When the Vac_Hf-Li_i complex in monoclinic hafnia in P2_1/c, #14 is calculated with PBE0 (remark: the host may rearrange around v_Hf–Li_i(+1); the host may rearrange around v_Hf–Li_i(0)), the metastable (+/0) defect level above the top of the valence band is 1.90 eV.